Relaxed structures from a DFT study of F on C's site at the threading edge (a-type) dislocation in SiC (P63mc)

They can include metastable forms and reference structures, such as a clean host or a free molecule. Learned potentials proposed many of the starting structures, and made any amorphous part.

The defect in the dipole's cell (C239FSi240, charge +1), relaxed in r2SCAN:
480
Lattice="13.9724 -16.1839 0.0157 16.7774 16.1839 -0.0009 0 0 10.0766" pbc="T T T"
Si 19.753 -5.723 0.015
Si 3.011 -3.275 0.007
Si 8.898 -3.331 0.011
Si 11.842 -3.2 0.012
Si 14.882 -3.147 0.013
Si 18.017 -3.048 0.015
Si 9.934 -0.521 0.01
Si 12.939 -0.445 0.01
Si 15.983 -0.388 0.016
Si 19.113 -0.271 0.025
Si 4.055 2.113 0.013
Si 7.649 2.105 0.026
Si 10.846 2.246 0.007
Si 13.928 2.309 0.005
Si 9.011 4.921 0.005
Si 12.132 4.999 0.003
Si 21.19 5.189 0.007
Si 16.819 13.042 0.001
Si 4.804 -0.775 0.078
Si 7.105 -0.801 0.113
C 5.956 -3.479 1.85
C 18.728 -0.119 1.823
C 14.853 -13.965 1.9
C 10.43 -11.255 1.888
C 13.499 -11.276 1.898
C 16.634 -11.306 1.91
C 8.995 -8.604 1.883
C 12.036 -8.609 1.893
C 15.117 -8.588 1.902
C 18.238 -8.55 1.91
C 21.335 -8.521 1.912
C 7.482 -6.016 1.877
C 10.498 -5.967 1.889
C 13.524 -5.907 1.898
C 16.612 -5.843 1.903
C 19.763 -5.691 1.916
C 22.896 -5.72 1.905
C 8.9 -3.363 1.887
C 3.024 -3.272 1.888
C 11.841 -3.225 1.901
C 14.87 -3.165 1.907
C 24.637 -3.071 1.906
C 17.993 -3.048 1.919
C 21.379 -2.827 1.896
C 7.282 -0.754 1.94
C 4.673 -0.686 1.927
C 1.843 -0.494 1.875
C 10.017 -0.54 1.888
C 12.942 -0.454 1.893
C 15.92 -0.389 1.898
C 26.576 -0.414 1.892
C 29.611 -0.445 1.895
C 23.55 -0.306 1.871
C 4.115 2.099 1.899
C 7.511 2.064 1.908
C 10.777 2.22 1.899
C 28.523 2.249 1.892
C 13.878 2.299 1.892
C 25.505 2.306 1.881
C 16.844 2.408 1.879
C 19.768 2.523 1.893
C 22.583 2.457 1.88
C 5.824 4.826 1.896
C 8.98 4.897 1.905
C 12.106 4.979 1.896
C 15.163 5.035 1.887
C 24.19 5.01 1.874
C 18.174 5.082 1.878
C 21.187 5.122 1.873
C 22.725 7.638 1.876
C 10.471 7.686 1.895
C 13.569 7.697 1.889
C 16.622 7.703 1.885
C 19.656 7.68 1.879
C 21.202 10.207 1.875
C 18.182 10.321 1.883
C 12.064 10.388 1.888
C 15.147 10.369 1.886
C 16.826 13.027 1.887
C 13.779 13.059 1.888
Si 13.222 -14.861 2.526
Si 11.926 -12.163 2.524
Si 15.025 -12.181 2.524
Si 10.5 -9.496 2.524
Si 13.566 -9.495 2.527
Si 16.675 -9.486 2.529
Si 19.793 -9.496 2.529
Si 8.997 -6.867 2.524
Si 5.948 -6.826 2.522
Si 12.025 -6.841 2.527
Si 15.089 -6.787 2.529
Si 18.215 -6.695 2.531
Si 21.326 -6.653 2.532
Si 4.45 -4.257 2.516
Si 7.451 -4.299 2.517
Si 10.412 -4.215 2.525
Si 13.397 -4.123 2.53
Si 16.49 -4.043 2.534
Si 26.156 -4.011 2.532
Si 22.975 -3.886 2.537
Si 19.715 -3.797 2.547
Si 5.969 -1.779 2.513
Si 8.714 -1.617 2.525
Si 3.192 -1.509 2.534
Si 11.546 -1.438 2.526
Si 14.509 -1.379 2.529
Si 17.55 -1.286 2.546
Si 24.978 -1.301 2.524
Si 28.037 -1.349 2.528
Si 5.73 0.966 2.471
Si 9.285 1.185 2.509
Si 2.381 1.254 2.506
Si 12.432 1.322 2.519
Si 15.462 1.392 2.522
Si 23.96 1.445 2.508
Si 26.941 1.354 2.522
Si 21.154 1.473 2.465
Si 18.367 1.558 2.512
Si 4.217 3.918 2.503
Si 7.424 3.903 2.504
Si 10.594 4.025 2.515
Si 13.683 4.091 2.52
Si 25.655 4.071 2.517
Si 16.699 4.163 2.519
Si 22.652 4.207 2.513
Si 19.704 4.26 2.519
Si 8.93 6.736 2.518
Si 12.037 6.783 2.52
Si 15.105 6.807 2.52
Si 18.14 6.826 2.52
Si 21.185 6.84 2.521
Si 24.232 6.752 2.518
Si 19.668 9.407 2.521
Si 10.482 9.51 2.518
Si 13.594 9.481 2.518
Si 16.648 9.461 2.52
Si 15.27 12.14 2.519
Si 18.273 12.072 2.522
Si 17.078 14.802 2.516
Si 21.933 -1.031 2.594
C 5.95 -1.868 4.329
C 13.254 -14.865 4.425
C 11.94 -12.172 4.419
C 15.039 -12.185 4.425
C 10.504 -9.509 4.415
C 13.573 -9.502 4.423
C 16.68 -9.489 4.431
C 19.795 -9.511 4.437
C 8.998 -6.881 4.407
C 12.023 -6.855 4.418
C 5.946 -6.835 4.401
C 15.086 -6.794 4.429
C 18.217 -6.701 4.438
C 21.329 -6.669 4.439
C 4.443 -4.286 4.388
C 7.452 -4.33 4.393
C 10.406 -4.243 4.408
C 13.375 -4.14 4.423
C 16.473 -4.047 4.436
C 26.181 -4.018 4.433
C 23.002 -3.948 4.446
C 19.731 -3.793 4.448
C 8.738 -1.695 4.404
C 3.234 -1.532 4.408
C 11.5 -1.466 4.419
C 14.446 -1.4 4.422
C 28.09 -1.359 4.423
C 17.453 -1.287 4.433
C 22.193 -1.338 4.372
C 25.047 -1.302 4.419
C 5.667 1.052 4.417
C 9.262 1.182 4.426
C 2.412 1.259 4.417
C 12.395 1.31 4.424
C 26.944 1.348 4.417
C 15.451 1.375 4.424
C 23.872 1.429 4.401
C 18.424 1.561 4.415
C 4.219 3.927 4.413
C 7.415 3.875 4.418
C 10.583 4.012 4.419
C 13.671 4.073 4.419
C 16.694 4.145 4.414
C 25.655 4.055 4.411
C 22.65 4.212 4.389
C 19.7 4.259 4.393
C 8.925 6.718 4.422
C 24.231 6.745 4.405
C 12.036 6.767 4.419
C 15.104 6.793 4.415
C 18.136 6.815 4.405
C 21.181 6.844 4.399
C 19.665 9.397 4.399
C 10.491 9.486 4.422
C 13.603 9.471 4.416
C 16.655 9.452 4.408
C 15.295 12.13 4.41
C 18.291 12.062 4.401
C 17.128 14.787 4.411
F 20.062 -0.573 4.501
Si 14.88 -13.97 5.048
Si 10.441 -11.266 5.044
Si 13.512 -11.283 5.045
Si 16.64 -11.312 5.042
Si 8.998 -8.611 5.043
Si 12.039 -8.619 5.045
Si 15.117 -8.596 5.046
Si 18.238 -8.565 5.048
Si 21.334 -8.541 5.05
Si 7.48 -6.032 5.043
Si 10.492 -5.985 5.045
Si 13.512 -5.92 5.047
Si 19.761 -5.717 5.048
Si 5.951 -3.524 5.048
Si 3.05 -3.285 5.035
Si 11.807 -3.243 5.046
Si 14.828 -3.178 5.049
Si 24.676 -3.079 5.048
Si 4.787 -0.704 5.003
Si 26.642 -0.423 5.049
Si 7.5 2.022 5.042
Si 4.113 2.112 5.024
Si 10.753 2.212 5.043
Si 28.543 2.242 5.046
Si 13.855 2.285 5.048
Si 25.485 2.297 5.046
Si 22.492 2.496 5.027
Si 19.859 2.551 5.033
Si 5.822 4.811 5.034
Si 8.971 4.871 5.031
Si 12.096 4.963 5.038
Si 15.153 5.022 5.043
Si 24.198 5.012 5.041
Si 18.163 5.082 5.044
Si 21.184 5.138 5.037
Si 22.724 7.638 5.041
Si 10.475 7.662 5.036
Si 13.571 7.687 5.039
Si 16.621 7.699 5.039
Si 19.652 7.682 5.04
Si 21.199 10.196 5.04
Si 18.191 10.318 5.037
Si 12.079 10.377 5.038
Si 15.161 10.363 5.038
Si 16.86 13.019 5.037
Si 13.819 13.053 5.034
Si 16.602 -5.852 5.051
Si 22.917 -5.768 5.053
Si 8.888 -3.419 5.051
Si 17.959 -3.051 5.059
Si 21.458 -2.947 5.067
Si 7.254 -1.016 5.099
Si 9.943 -0.559 5.068
Si 1.921 -0.504 5.058
Si 12.867 -0.473 5.055
Si 29.675 -0.454 5.054
Si 15.829 -0.408 5.056
Si 23.606 -0.335 5.056
Si 18.657 -0.131 5.108
Si 16.855 2.398 5.058
C 14.869 -13.966 6.941
C 10.437 -11.252 6.928
C 13.504 -11.272 6.934
C 16.631 -11.303 6.938
C 9.002 -8.587 6.923
C 12.037 -8.6 6.931
C 15.115 -8.586 6.939
C 18.236 -8.567 6.947
C 21.336 -8.537 6.949
C 7.484 -6.002 6.917
C 10.49 -5.951 6.927
C 13.516 -5.9 6.937
C 16.609 -5.846 6.948
C 19.752 -5.725 6.95
C 5.952 -3.5 6.908
C 8.865 -3.351 6.916
C 3.042 -3.283 6.905
C 11.805 -3.22 6.93
C 14.846 -3.165 6.939
C 24.615 -3.062 6.943
C 5.129 -0.784 6.877
C 6.765 -0.807 6.892
C 2.043 -0.509 6.94
C 9.791 -0.546 6.945
C 12.845 -0.464 6.94
C 29.693 -0.452 6.941
C 15.868 -0.409 6.942
C 26.623 -0.419 6.937
C 18.855 -0.295 6.937
C 23.584 -0.333 6.925
C 4.112 2.117 6.927
C 7.584 2.095 6.939
C 10.794 2.233 6.938
C 28.541 2.246 6.933
C 13.877 2.293 6.937
C 25.511 2.297 6.925
C 16.875 2.359 6.938
C 22.604 2.525 6.888
C 19.776 2.556 6.896
C 5.833 4.805 6.935
C 8.996 4.907 6.927
C 12.113 4.986 6.93
C 15.172 5.028 6.93
C 24.2 5.042 6.917
C 18.173 5.1 6.92
C 21.186 5.165 6.906
C 10.474 7.688 6.932
C 13.574 7.702 6.929
C 16.623 7.715 6.922
C 19.652 7.703 6.914
C 22.726 7.665 6.915
C 21.198 10.219 6.913
C 18.187 10.332 6.916
C 12.063 10.397 6.931
C 15.155 10.379 6.925
C 16.855 13.03 6.919
C 13.793 13.064 6.923
C 22.885 -5.726 6.954
C 17.983 -3.067 6.95
C 21.318 -2.85 6.959
Si 4.578 -2.494 7.547
Si 22.328 0.819 7.54
Si 20.097 0.862 7.55
Si 24.122 3.311 7.549
Si 16.527 -13.107 7.57
Si 13.36 -13.049 7.566
Si 11.99 -10.371 7.565
Si 15.084 -10.389 7.566
Si 18.231 -10.424 7.569
Si 8.963 -10.321 7.563
Si 7.49 -7.714 7.563
Si 10.519 -7.707 7.565
Si 13.564 -7.692 7.566
Si 16.66 -7.668 7.569
Si 19.778 -7.6 7.57
Si 22.88 -7.581 7.574
Si 5.957 -5.183 7.564
Si 8.96 -5.096 7.569
Si 11.961 -5.006 7.565
Si 15.015 -4.966 7.568
Si 18.127 -4.883 7.569
Si 24.499 -4.863 7.567
Si 21.313 -4.761 7.573
Si 7.338 -2.544 7.571
Si 10.237 -2.328 7.568
Si 13.24 -2.255 7.567
Si 16.305 -2.195 7.572
Si 26.274 -2.192 7.567
Si 19.48 -2.06 7.561
Si 23.093 -2.082 7.568
Si 3.76 0.343 7.568
Si 8.079 0.34 7.589
Si 0.571 0.447 7.561
Si 11.216 0.455 7.574
Si 14.266 0.513 7.575
Si 25.185 0.536 7.569
Si 28.227 0.478 7.57
Si 17.256 0.592 7.592
Si 5.841 2.933 7.572
Si 9.124 3.098 7.561
Si 12.278 3.195 7.564
Si 27.074 3.17 7.562
Si 15.322 3.254 7.568
Si 18.266 3.37 7.556
Si 21.198 3.478 7.572
Si 7.39 5.783 7.557
Si 10.523 5.866 7.558
Si 13.619 5.916 7.56
Si 16.65 5.965 7.562
Si 19.664 5.992 7.562
Si 22.718 5.956 7.562
Si 21.192 8.509 7.56
Si 12.027 8.597 7.557
Si 15.106 8.608 7.558
Si 18.147 8.59 7.558
Si 19.731 11.157 7.557
Si 13.644 11.283 7.555
Si 16.71 11.261 7.556
Si 18.429 13.902 7.556
Si 15.393 13.959 7.554
C 8.951 -10.317 9.445
C 7.492 -7.701 9.442
C 5.961 -5.154 9.435
C 4.522 -2.479 9.429
C 7.397 -2.502 9.437
C 3.57 0.372 9.436
C 8.278 0.381 9.445
C 22.047 0.837 9.434
C 20.405 0.869 9.443
C 27.038 3.181 9.449
C 24.092 3.311 9.429
C 18.309 3.37 9.436
C 21.203 3.515 9.433
C 16.666 5.968 9.447
C 19.668 6.004 9.439
C 22.721 5.968 9.436
C 21.197 8.518 9.441
C 18.144 8.595 9.445
C 19.717 11.162 9.446
C 16.693 11.27 9.45
C 18.378 13.913 9.447
C 15.342 13.968 9.449
C 14.444 -15.723 9.459
C 16.497 -13.097 9.474
C 13.323 -13.039 9.462
C 11.976 -10.363 9.457
C 15.072 -10.38 9.468
C 18.231 -10.422 9.476
C 10.52 -7.699 9.453
C 13.566 -7.68 9.463
C 16.664 -7.659 9.47
C 19.777 -7.584 9.478
C 22.88 -7.569 9.477
C 8.977 -5.078 9.451
C 11.979 -4.988 9.461
C 15.035 -4.949 9.467
C 18.141 -4.865 9.474
C 24.485 -4.853 9.469
C 21.314 -4.751 9.481
C 10.291 -2.302 9.457
C 13.297 -2.237 9.464
C 16.367 -2.179 9.474
C 26.223 -2.185 9.466
C 19.555 -2.056 9.482
C 23.042 -2.081 9.468
C 11.33 0.479 9.454
C 14.368 0.533 9.462
C 28.143 0.489 9.459
C 17.407 0.611 9.461
C 25.058 0.551 9.455
C 5.846 2.894 9.47
C 9.158 3.116 9.469
C 12.32 3.212 9.461
C 15.365 3.27 9.451
C 7.392 5.788 9.464
C 10.535 5.879 9.462
C 13.634 5.927 9.455
C 12.026 8.607 9.455
C 15.105 8.614 9.451
C 13.626 11.292 9.451
Si 14.823 -13.96 10.086
Si 13.486 -11.264 10.085
Si 16.615 -11.298 10.089
Si 10.422 -11.241 10.08
Si 8.996 -8.577 10.081
Si 12.034 -8.591 10.083
Si 15.111 -8.578 10.085
Si 18.235 -8.561 10.088
Si 21.335 -8.528 10.09
Si 7.484 -5.979 10.082
Si 10.499 -5.941 10.084
Si 13.526 -5.887 10.085
Si 16.617 -5.835 10.085
Si 22.887 -5.721 10.083
Si 5.952 -3.436 10.065
Si 24.592 -3.052 10.084
Si 21.321 -2.881 10.075
Si 1.912 -0.496 10.069
Si 26.53 -0.407 10.084
Si 29.612 -0.441 10.087
Si 23.391 -0.299 10.078
Si 25.475 2.311 10.074
Si 28.5 2.255 10.082
Si 16.923 2.377 10.077
Si 19.826 2.547 10.076
Si 22.569 2.517 10.068
Si 5.833 4.805 10.074
Si 15.189 5.043 10.078
Si 24.188 5.046 10.074
Si 18.193 5.109 10.077
Si 10.48 7.697 10.075
Si 13.577 7.712 10.076
Si 16.626 7.722 10.078
Si 19.656 7.719 10.079
Si 22.73 7.678 10.078
Si 21.203 10.241 10.079
Si 18.177 10.338 10.078
Si 12.055 10.406 10.072
Si 15.144 10.388 10.075
Si 13.761 13.075 10.074

The defect in the dipole's cell (C239FSi240, charge +1), relaxed in r2SCAN with forces of up to 0.12 eV/Å left:
480
Lattice="13.9724 -16.1839 0.0157 16.7774 16.1839 -0.0009 0 0 10.0766" pbc="T T T"
Si 18.233 -8.573 0.017
Si 21.333 -8.537 0.023
Si 16.618 -5.839 0.016
Si 19.748 -5.737 0.033
Si 22.881 -5.721 0.027
Si 8.9 -3.331 0.008
Si 11.847 -3.199 0.011
Si 14.89 -3.147 0.015
Si 18.031 -3.051 0.027
Si 21.323 -2.85 0.049
Si 9.942 -0.521 0.009
Si 12.954 -0.445 0.013
Si 16.012 -0.385 0.022
Si 4.056 2.109 0.01
Si 7.651 2.101 0.026
Si 10.849 2.246 0.009
Si 13.93 2.314 0.006
Si 5.833 4.797 -0.001
Si 9.011 4.919 0.008
Si 12.129 5.003 0.005
Si 10.475 7.7 0.005
Si 4.805 -0.776 0.074
Si 7.109 -0.802 0.11
Si 19.159 -0.252 0.075
C 5.956 -3.477 1.845
C 23.54 -0.255 1.841
C 25.531 2.327 1.838
C 22.606 2.48 1.83
C 19.734 2.569 1.845
C 14.858 -13.965 1.891
C 13.506 -11.273 1.889
C 16.636 -11.312 1.906
C 10.443 -11.243 1.871
C 9.001 -8.595 1.873
C 12.043 -8.602 1.886
C 15.12 -8.589 1.901
C 18.235 -8.564 1.914
C 21.333 -8.53 1.921
C 7.483 -6.013 1.871
C 10.502 -5.962 1.884
C 13.529 -5.904 1.898
C 16.615 -5.846 1.911
C 19.759 -5.716 1.929
C 22.891 -5.723 1.927
C 8.903 -3.362 1.884
C 3.022 -3.27 1.883
C 11.848 -3.223 1.899
C 14.881 -3.166 1.908
C 18.016 -3.057 1.93
C 24.62 -3.061 1.899
C 7.288 -0.754 1.937
C 4.676 -0.686 1.924
C 1.842 -0.494 1.869
C 10.028 -0.541 1.889
C 12.964 -0.454 1.898
C 15.969 -0.392 1.908
C 26.57 -0.398 1.862
C 29.606 -0.441 1.883
C 18.919 -0.133 1.893
C 4.117 2.095 1.895
C 7.513 2.062 1.908
C 10.779 2.219 1.9
C 13.879 2.301 1.891
C 28.536 2.257 1.872
C 16.85 2.401 1.872
C 5.825 4.819 1.898
C 8.98 4.895 1.908
C 12.102 4.983 1.898
C 15.157 5.039 1.886
C 24.202 5.026 1.858
C 18.158 5.104 1.872
C 21.184 5.127 1.868
C 22.724 7.643 1.868
C 10.466 7.689 1.902
C 13.562 7.703 1.889
C 16.611 7.715 1.881
C 19.652 7.686 1.873
C 21.199 10.21 1.869
C 18.177 10.326 1.878
C 12.053 10.395 1.889
C 15.137 10.377 1.882
C 16.819 13.03 1.881
C 13.767 13.066 1.88
C 21.418 -2.828 1.989
Si 13.229 -14.857 2.513
Si 11.933 -12.156 2.51
Si 15.027 -12.184 2.518
Si 10.506 -9.487 2.513
Si 13.568 -9.494 2.522
Si 16.671 -9.496 2.529
Si 19.791 -9.507 2.534
Si 8.999 -6.861 2.517
Si 5.947 -6.824 2.515
Si 12.027 -6.837 2.523
Si 15.089 -6.79 2.53
Si 18.206 -6.718 2.541
Si 21.323 -6.669 2.545
Si 4.448 -4.255 2.511
Si 7.452 -4.298 2.512
Si 10.416 -4.212 2.522
Si 13.403 -4.121 2.53
Si 16.497 -4.042 2.54
Si 26.142 -4.001 2.527
Si 5.973 -1.779 2.509
Si 8.721 -1.617 2.523
Si 3.192 -1.51 2.529
Si 11.562 -1.438 2.525
Si 14.546 -1.378 2.525
Si 17.651 -1.266 2.523
Si 24.985 -1.288 2.494
Si 28.029 -1.342 2.512
Si 5.732 0.965 2.469
Si 9.287 1.182 2.509
Si 2.384 1.253 2.5
Si 12.436 1.323 2.52
Si 15.468 1.392 2.517
Si 26.955 1.371 2.498
Si 18.389 1.536 2.49
Si 23.991 1.496 2.475
Si 4.217 3.912 2.502
Si 7.425 3.898 2.506
Si 10.594 4.024 2.517
Si 13.68 4.095 2.519
Si 25.669 4.088 2.496
Si 16.697 4.163 2.512
Si 22.665 4.224 2.507
Si 19.682 4.281 2.516
Si 8.929 6.731 2.524
Si 12.033 6.788 2.522
Si 15.1 6.813 2.518
Si 18.13 6.839 2.515
Si 21.183 6.842 2.514
Si 24.236 6.763 2.509
Si 19.665 9.41 2.515
Si 10.475 9.514 2.525
Si 13.586 9.489 2.517
Si 16.64 9.469 2.516
Si 15.26 12.147 2.513
Si 18.269 12.075 2.516
Si 17.073 14.804 2.508
Si 22.956 -3.883 2.551
Si 19.711 -3.844 2.572
Si 21.136 1.742 2.612
Si 22.105 -1.013 2.822
C 5.955 -1.868 4.325
C 13.274 -14.865 4.412
C 11.952 -12.166 4.406
C 15.042 -12.19 4.418
C 10.512 -9.496 4.404
C 13.574 -9.502 4.417
C 16.672 -9.507 4.431
C 19.791 -9.523 4.443
C 9.001 -6.872 4.4
C 5.942 -6.835 4.395
C 12.024 -6.85 4.414
C 15.08 -6.801 4.43
C 18.188 -6.755 4.448
C 4.441 -4.285 4.383
C 7.452 -4.329 4.388
C 10.41 -4.238 4.405
C 13.377 -4.138 4.424
C 16.462 -4.061 4.444
C 26.143 -4.006 4.429
C 8.746 -1.694 4.402
C 3.235 -1.532 4.402
C 11.517 -1.466 4.419
C 14.484 -1.408 4.421
C 28.082 -1.357 4.406
C 17.567 -1.333 4.414
C 25.038 -1.3 4.383
C 5.671 1.05 4.415
C 9.261 1.18 4.426
C 2.419 1.256 4.411
C 12.383 1.31 4.425
C 15.41 1.376 4.422
C 26.998 1.354 4.393
C 18.32 1.543 4.404
C 24.03 1.479 4.356
C 21.17 1.651 4.372
C 4.22 3.92 4.412
C 7.415 3.87 4.42
C 10.579 4.011 4.421
C 13.659 4.079 4.419
C 16.678 4.15 4.41
C 25.683 4.078 4.39
C 19.67 4.247 4.395
C 22.681 4.217 4.383
C 8.922 6.714 4.427
C 12.023 6.78 4.422
C 15.093 6.802 4.413
C 18.124 6.825 4.4
C 21.177 6.829 4.391
C 24.24 6.76 4.393
C 19.661 9.397 4.393
C 10.463 9.516 4.431
C 13.587 9.482 4.415
C 16.644 9.46 4.404
C 15.279 12.136 4.404
C 18.285 12.063 4.395
C 17.125 14.786 4.403
C 21.315 -6.688 4.453
C 19.639 -3.965 4.478
C 22.897 -3.848 4.467
F 20.734 -1.584 4.716
Si 23.592 -0.267 4.875
Si 14.888 -13.973 5.04
Si 10.455 -11.252 5.029
Si 13.518 -11.283 5.036
Si 16.638 -11.324 5.04
Si 9.003 -8.601 5.034
Si 12.042 -8.613 5.039
Si 15.115 -8.603 5.046
Si 7.477 -6.032 5.037
Si 10.493 -5.98 5.041
Si 13.511 -5.919 5.047
Si 5.95 -3.524 5.043
Si 8.889 -3.42 5.047
Si 3.047 -3.286 5.03
Si 11.811 -3.242 5.046
Si 4.789 -0.706 4.999
Si 29.673 -0.452 5.041
Si 26.638 -0.412 5.024
Si 7.499 2.017 5.041
Si 4.117 2.106 5.021
Si 10.747 2.212 5.044
Si 28.571 2.246 5.029
Si 13.831 2.291 5.049
Si 25.561 2.319 5.017
Si 19.75 2.511 5.041
Si 22.629 2.47 5.01
Si 5.822 4.801 5.036
Si 8.969 4.866 5.035
Si 12.087 4.971 5.04
Si 15.142 5.031 5.041
Si 24.212 5.027 5.025
Si 18.154 5.091 5.039
Si 21.184 5.106 5.022
Si 22.72 7.632 5.031
Si 10.46 7.673 5.042
Si 13.561 7.696 5.039
Si 16.613 7.707 5.036
Si 19.651 7.677 5.032
Si 21.196 10.196 5.034
Si 18.187 10.318 5.032
Si 12.063 10.391 5.04
Si 15.151 10.37 5.034
Si 16.853 13.021 5.03
Si 13.801 13.062 5.026
Si 18.223 -8.597 5.055
Si 21.331 -8.557 5.06
Si 16.591 -5.871 5.059
Si 19.716 -5.809 5.069
Si 22.879 -5.746 5.073
Si 14.831 -3.185 5.054
Si 17.951 -3.106 5.076
Si 24.643 -3.047 5.053
Si 7.259 -1.016 5.096
Si 9.952 -0.56 5.067
Si 1.921 -0.505 5.051
Si 12.881 -0.468 5.055
Si 15.84 -0.386 5.062
Si 18.6 -0.089 5.145
Si 16.797 2.403 5.059
Si 21.203 -3.13 5.15
C 23.499 -0.355 6.793
C 14.873 -13.968 6.934
C 13.509 -11.271 6.926
C 16.631 -11.311 6.936
C 10.446 -11.243 6.914
C 9.007 -8.578 6.913
C 12.041 -8.595 6.925
C 15.116 -8.59 6.938
C 7.484 -5.999 6.911
C 10.493 -5.946 6.922
C 13.518 -5.898 6.936
C 5.952 -3.5 6.904
C 3.04 -3.283 6.899
C 8.867 -3.349 6.913
C 11.81 -3.218 6.929
C 14.851 -3.166 6.944
C 24.597 -3.057 6.942
C 5.13 -0.786 6.873
C 6.768 -0.808 6.889
C 2.04 -0.511 6.933
C 9.8 -0.546 6.944
C 12.86 -0.464 6.94
C 29.685 -0.45 6.929
C 15.893 -0.409 6.941
C 26.606 -0.418 6.909
C 18.917 -0.312 6.917
C 4.114 2.112 6.925
C 7.586 2.091 6.939
C 10.793 2.233 6.94
C 13.871 2.297 6.939
C 25.527 2.309 6.898
C 28.552 2.25 6.917
C 16.86 2.368 6.937
C 22.637 2.544 6.871
C 19.741 2.572 6.898
C 5.832 4.796 6.937
C 8.994 4.904 6.93
C 12.107 4.991 6.932
C 15.163 5.036 6.928
C 18.16 5.114 6.914
C 24.212 5.056 6.902
C 21.185 5.168 6.889
C 10.466 7.691 6.937
C 13.565 7.709 6.929
C 16.614 7.725 6.918
C 19.648 7.706 6.907
C 22.725 7.668 6.906
C 21.196 10.22 6.907
C 18.182 10.335 6.911
C 12.051 10.403 6.932
C 15.145 10.386 6.921
C 16.848 13.032 6.913
C 13.78 13.069 6.915
C 18.231 -8.585 6.954
C 21.331 -8.548 6.959
C 16.606 -5.855 6.954
C 19.741 -5.761 6.974
C 22.869 -5.727 6.971
C 17.985 -3.08 6.966
C 21.273 -2.914 6.995
Si 4.577 -2.495 7.542
Si 23.061 -2.087 7.533
Si 25.157 0.542 7.502
Si 22.316 0.842 7.488
Si 27.086 3.178 7.543
Si 24.135 3.326 7.535
Si 21.2 3.475 7.535
Si 22.719 5.955 7.548
Si 18.425 13.901 7.55
Si 15.385 13.962 7.545
Si 16.528 -13.113 7.566
Si 13.367 -13.047 7.556
Si 11.996 -10.367 7.555
Si 15.086 -10.392 7.563
Si 18.229 -10.437 7.572
Si 8.97 -10.312 7.55
Si 7.49 -7.714 7.555
Si 10.522 -7.702 7.558
Si 13.566 -7.691 7.564
Si 16.658 -7.678 7.574
Si 19.77 -7.624 7.587
Si 22.873 -7.586 7.584
Si 5.956 -5.184 7.559
Si 8.96 -5.095 7.564
Si 11.963 -5.004 7.564
Si 15.016 -4.968 7.572
Si 18.122 -4.901 7.586
Si 24.488 -4.859 7.572
Si 21.297 -4.794 7.622
Si 7.338 -2.545 7.567
Si 10.24 -2.328 7.566
Si 13.246 -2.255 7.569
Si 16.313 -2.202 7.58
Si 26.26 -2.187 7.555
Si 19.484 -2.082 7.592
Si 3.76 0.34 7.564
Si 8.084 0.338 7.588
Si 0.568 0.447 7.552
Si 11.224 0.455 7.575
Si 14.275 0.519 7.579
Si 28.219 0.486 7.551
Si 17.263 0.613 7.597
Si 20.105 0.895 7.551
Si 5.842 2.926 7.572
Si 9.124 3.095 7.563
Si 12.273 3.199 7.567
Si 15.312 3.265 7.571
Si 18.254 3.389 7.561
Si 7.388 5.773 7.562
Si 10.518 5.867 7.561
Si 13.613 5.923 7.561
Si 16.643 5.975 7.558
Si 19.663 5.992 7.552
Si 21.19 8.509 7.552
Si 12.02 8.603 7.559
Si 15.099 8.615 7.556
Si 18.144 8.592 7.553
Si 19.728 11.158 7.551
Si 13.635 11.29 7.552
Si 16.705 11.264 7.551
C 11.984 -10.357 9.446
C 8.959 -10.307 9.432
C 7.493 -7.698 9.434
C 10.525 -7.693 9.446
C 5.961 -5.153 9.43
C 8.979 -5.077 9.446
C 4.521 -2.479 9.425
C 7.398 -2.503 9.434
C 3.569 0.369 9.432
C 8.284 0.379 9.444
C 28.137 0.495 9.44
C 25.038 0.553 9.402
C 20.411 0.882 9.429
C 22.047 0.852 9.397
C 27.05 3.191 9.426
C 24.103 3.328 9.407
C 18.297 3.387 9.426
C 21.203 3.524 9.402
C 16.657 5.979 9.443
C 19.666 6.008 9.431
C 22.722 5.972 9.425
C 21.195 8.521 9.433
C 15.097 8.622 9.448
C 18.14 8.6 9.44
C 19.714 11.164 9.44
C 13.617 11.298 9.448
C 16.687 11.273 9.445
C 18.374 13.914 9.441
C 15.335 13.97 9.44
C 14.441 -15.723 9.45
C 16.499 -13.101 9.469
C 13.33 -13.036 9.45
C 15.078 -10.381 9.464
C 18.232 -10.431 9.478
C 13.571 -7.677 9.46
C 16.666 -7.663 9.475
C 19.775 -7.598 9.491
C 22.874 -7.568 9.488
C 11.983 -4.985 9.459
C 15.04 -4.949 9.47
C 18.144 -4.872 9.487
C 21.307 -4.75 9.527
C 24.473 -4.848 9.472
C 10.295 -2.302 9.455
C 13.305 -2.236 9.466
C 16.379 -2.181 9.481
C 26.212 -2.181 9.455
C 19.564 -2.05 9.509
C 23.024 -2.066 9.451
C 11.341 0.479 9.456
C 14.384 0.534 9.465
C 17.436 0.613 9.462
C 5.848 2.888 9.469
C 9.159 3.114 9.471
C 12.318 3.215 9.463
C 15.361 3.277 9.451
C 7.391 5.782 9.469
C 10.531 5.882 9.466
C 13.628 5.934 9.455
C 12.018 8.613 9.457
Si 26.515 -0.396 10.049
Si 25.481 2.324 10.036
Si 22.574 2.531 10.036
Si 14.825 -13.96 10.078
Si 13.49 -11.262 10.076
Si 16.616 -11.304 10.087
Si 10.428 -11.232 10.064
Si 9 -8.571 10.072
Si 12.037 -8.587 10.077
Si 15.113 -8.58 10.085
Si 7.484 -5.978 10.076
Si 10.502 -5.938 10.079
Si 13.529 -5.886 10.085
Si 5.952 -3.436 10.061
Si 3.008 -3.274 10.078
Si 24.575 -3.042 10.073
Si 1.909 -0.497 10.063
Si 29.605 -0.438 10.074
Si 23.364 -0.277 10.05
Si 28.504 2.262 10.064
Si 16.927 2.386 10.074
Si 19.821 2.564 10.057
Si 15.185 5.05 10.077
Si 18.186 5.119 10.072
Si 24.193 5.055 10.059
Si 21.19 5.189 10.072
Si 13.571 7.719 10.076
Si 16.62 7.73 10.074
Si 19.653 7.721 10.073
Si 22.729 7.68 10.069
Si 21.201 10.241 10.073
Si 18.173 10.341 10.073
Si 12.047 10.412 10.072
Si 15.137 10.394 10.072
Si 16.814 13.044 10.071
Si 13.751 13.08 10.066
